First-principles data

Au2Ag3Cu2 [Cmmm]; SOGGA (remark: doubtful: it includes the strain energy of another functional's geometry); energy of formation 0.0 eV/atom
Ta7Se12 [C2/m]; rVV10; energy of formation -0.7 eV/atom
Ga₂In₅P₆As [Cm, No. 8]; DFT-r2SCAN; energy of formation -0.4 eV/atom
Al₃RhMg₃Si₂ [P6̄2m, No. 189]; DFT-PBEsol; energy of formation -0.3 eV/atom
SnCe₆Mg [P4/mmm, No. 123]; PET-OMat-S (machine-learned potential); energy of formation -0.1 eV/atom
TiLaSb₂ [P4/nmm, No. 129]; r²SCAN+SOC; energy of formation -0.9 eV/atom
ZrMgLi₂Se₄ [P2/m, No. 10]; PET-MAD-S 1.6 (machine-learned potential); energy of formation -1.5 eV/atom
MnCo2Ga3 [P4/mmm]; DFT-HSE06 (remark: doubtful: it includes the strain energy of another functional's geometry); energy of formation 0.0 eV/atom
Ga3AlSb3As [Amm2]; DFT (LDA) (remark: doubtful: it includes the strain energy of another functional's geometry); energy of formation -0.1 eV/atom
NiBa₃O₄ [R3̄c, No. 167]; SCAN+rVV10 (remark: doubtful: it includes the strain energy of another functional's geometry); energy of formation -2.5 eV/atom
La₄Mg₄N₄SO₃ [Cm, No. 8]; vdW-DF2 (remark: doubtful: it includes the strain energy of another functional's geometry); energy of formation -2.0 eV/atom
Na2CdBrCl3 [Amm2]; DFT (LDA); energy of formation -1.6 eV/atom
KBH4 [P42/nmc]; DFT-PBEsol; energy of formation -0.4 eV/atom; vs observed: KBH4 (Fm-3m): formation enthalpy = -227.4 kJ/mol (298 K)
CuTi₅ [Cmmm, No. 65]; DFT-HSE06 (remark: doubtful: it includes the strain energy of another functional's geometry); energy of formation 0.1 eV/atom
ZnSrO₂ [Cmcm, No. 63]; DFT-PBEsol; energy of formation -2.2 eV/atom
ordered Cd₀.₅Hg₀.₅S₀.₂₅Te₀.₇₅ [R3m, No. 160]; r²SCAN+SOC (remark: doubtful: it includes the strain energy of another functional's geometry); energy of formation -0.4 eV/atom
IrPTe [Pca2₁, No. 29]; DFT-r2SCAN; energy of formation -0.6 eV/atom
ordered In₀.₅Ga₀.₅NbO₄ [P2, No. 3]; DFT (LDA) (remark: doubtful: it includes the strain energy of another functional's geometry); energy of formation -2.6 eV/atom
WTa₅C₆ [C2/m, No. 12]; DFT-HSE06 (remark: doubtful: it includes the strain energy of another functional's geometry); energy of formation -0.6 eV/atom
In₂Ag₄Ba₃ [C2/m, No. 12]; PET-MAD-S 1.6 (machine-learned potential); energy of formation -0.4 eV/atom
Ni₈PtCo₄ [C2/m, No. 12]; DFT-HSE06 (remark: doubtful: it includes the strain energy of another functional's geometry); energy of formation -0.1 eV/atom
Zn₆Au₃PdNi₂ [I4mm, No. 107]; SevenNet-0 (machine-learned potential); energy of formation -0.3 eV/atom
Al₃Cu₂Ni₂ [R3m, No. 160]; PET-OMat-S (machine-learned potential); energy of formation -0.1 eV/atom
YScTe3 [P21/m]; PET-OMAD-S (machine-learned potential); energy of formation -1.3 eV/atom